Calculated properties

* HfZnN₂ [No. 141]: r2SCAN meta-GGA strong-absorption edge at α = 10 × 10⁴ cm⁻¹ 3.333 eV, R at 589 nm 26.47 %, refractive index at 589 nm 3.119, 589 nm extinction coefficient 0.001, refractive index at 193 nm 1.871, 193 nm extinction coefficient 1.572
* CsPbInCl6 [P312]: HSE06 hybrid DFT calculated smallest valence-to-conduction band gap at the same k-point 4.846 eV
* Cu₂C₂N₂SeS [No. 156]: DFT (PBEsol) conduction-band effective mass 0.48 mₑ
* Sn₂CdPbTe₄ [No. 139]: r2SCANh cell volume per atom 31.6 Å³ per atom
* Na2CoS2 [Ibam]: DFT (PBEsol) cell volume per atom 19.2 Å³ per atom
* C12Cl8N4S2 [C2/m], at 2 GPa: HSE06+D3 calculated smallest valence-to-conduction band gap at the same k-point 1.002 eV
* GeSn₃TeSe₃ [No. 74], Imma order with 50% unlike pairs: PET-OMAD-S (machine-learned potential) polycrystalline shear modulus in the Voigt-Reuss-Hill approximation 24.51 GPa, Young's modulus (Voigt–Reuss–Hill average) 64.24 GPa, max. Γ phonon freq. (computed cell) 168.9 cm⁻¹, polycrystalline Poisson's ratio ν (Hill average) 0.310, polycrystalline longitudinal elastic wave velocity v_l 3.773 km s⁻¹, v_t (polycrystal) 1.978 km s⁻¹
* HgAs₂ [No. 33], on the lattice of ZnAs2: TASK conduction-band effective mass 0.14 mₑ
* ZnCa₂Sb₂ [No. 12], +1% biaxial strain in the (010) plane: N12 near-Fermi-level density of states (DOS, window half-width ≈ 0.2 eV) 0.206 states/eV per atom
* sulphur [No. 14]: GLLB-SC calculated E_g 3.69 eV [experiment: S (Fddd): band gap 2.65 eV (298 K)]
* MgCu2O3 [Pmmn], +0.5% uniaxial strain along [100]: r2SCAN meta-GGA elastic strain energy 0.166 meV/atom, σ (uniaxial, tension positive) 1.470 GPa
* AgLuP₂ [No. 129]: HSE06 hybrid DFT near-Fermi-level density of states (DOS, window half-width ≈ 0.2 eV) 0.158 states/eV per atom
* C2H4N4 [P21/c]: rVV10 calculated E_g 4.48 eV
* TaCs₂Cl₆ [No. 164]: DFT-LDA formation energy from the elements -2.07 eV atom⁻¹ [experiment: TaCs2Cl6 (Fm-3m): formation enthalpy -1711 kJ/mol (single crystal, 298 K)]
* GaIrTiBe [No. 216]: PET-OMAD-S (machine-learned potential) (remark: without LO-TO splitting) highest phonon wavenumber at q = 0 (without LO–TO splitting) 339 cm⁻¹
* Pt5NiGe3 [Amm2], at 3 GPa: DFT (PBEsol) near-Fermi-level density of states (DOS, window half-width ≈ 0.2 eV) 0.265 states/eV per atom